Within WC, monoclinic BiZnAg (space group C2/m) is found to have a density of states within about 0.2 eV of the Fermi energy of 0.268 states/eV per atom.
orthorhombic AlNiHf2 (space group Pmm2) was studied in DFT-LDA, where its density of states within about 0.2 eV of the Fermi energy equals 0.938 states/eV per atom and its average band velocity magnitude at E_F equals 2.176 10⁵ m/s.
Within r²SCAN, PtTa2S3Se3 (space group P3m1) is found to have a density of states within about 0.2 eV of the Fermi energy of 0.428 states/eV per atom.
Within HSE, hexagonal Ga3CuPd2Mg3 (space group P-62m) is found to have a density of states within about 0.2 eV of the Fermi energy of 0.300 states/eV per atom.